{"compound": "bare Mo(110) facet", "system": "reaction CCTBA → CO* + C11H10Co2O5* (dissociative adsorption), A = 1.12 nm² per surface cell", "method": "r2SCAN+rVV10", "remark": "the saddle may be that of another motion", "Bader charge of the reacting Mo atom at the transition state [e]": 0.56, "Bader charge of the reacting Co atom at the transition state [e]": 0.41, "Bader charge of the reacting C atom at the transition state [e]": 0.11}